DFT results

With DFT-r2SCAN, we obtain for a complex of an O-for-C substitution and a Sc-for-Si substitution in 4H-silicon carbide (4H structure, charge state +1, at the carbon site coordinated by 4 Si at 1.88 to 1.90 Å and the silicon site coordinated by 4 C at 1.88 to 1.89 Å) (remark: such values missed their lab check) an initial-state C 1s BE shift vs. the perfect crystal (avg. of 2 atoms, 3.2 Å from defect center) of 0.70 eV, an initial-state Si 2p BE shift vs. the perfect crystal (avg. of 2 atoms, 3.3 Å from defect center) of 0.24 eV, an initial-state C 1s BE shift vs. the perfect crystal (avg. of 2 atoms, 3.5 Å from defect center) of 0.65 eV and an initial-state C 1s BE shift vs. the perfect crystal (avg. of 2 atoms, 3.7 Å from defect center) of 0.57 eV.